With HSE06, we obtain for SrZn(CO3)2 (No. 148) a magnetization M of 0.00 Bohr magnetons per atom.

With r²SCANh, we obtain for La4Ti3O9S3 (No. 129) a magnetization M of 0.00 Bohr magnetons per atom.

Calculations on LaSeCl (Pnma) with PBE yield a magnetization M of 0.00 Bohr magnetons per atom.

With r²SCAN, we obtain for SmTlPb2 (No. 123) (remark: 4f moments left out) a magnetization M of 0.00 Bohr magnetons per atom.

Calculations on Ca2Be(BO3)2 (No. 5) with r²SCAN+rVV10 yield a magnetization M of 0.00 Bohr magnetons per atom.

With PBE, we obtain for NiCl2 (No. 227) a magnetization M of 0.67 Bohr magnetons per atom.

Calculations on cubic BaSnO3 with r²SCAN yield a magnetization M of 0.00 Bohr magnetons per atom.

Calculations on Cs2YF6 (No. 225) with r²SCAN yield a magnetization M of 0.11 Bohr magnetons per atom.